LDA gives PdTeSe (No. 31) an enthalpy of formation of -0.28 eV per atom.

PET-OMAD-S (machine-learned potential) predicts that Pb2Sn2HgTe5 (P1) has an enthalpy of formation of -0.27 eV per atom.

r²SCAN gives K2InBiI6 (No. 146) an enthalpy of formation of -1.13 eV per atom.

r²SCAN gives Co3Si (No. 63) an enthalpy of formation of -0.26 eV per atom.

GAM gives Zr5Ni2Ag (No. 115) an enthalpy of formation of 0.09 eV per atom.

RPA@r2SCAN predicts that HfMnCoSn (No. 216) has an enthalpy of formation of -0.24 eV per atom.

GGA-PBEsol predicts that TiAl5TaCr2 (No. 8) has an enthalpy of formation of -0.14 eV per atom.

MACE-MPA-0 (machine-learned potential) predicts that TiV5 (No. 65) has an enthalpy of formation of 0.04 eV per atom.